First-principles data

Task: estimate the r2SCAN meta-GGA result for Fr2AsOF5 in I4mm (remark: doubtful).
Answer: hole mass (harmonic mean over directions) 2.818 m_e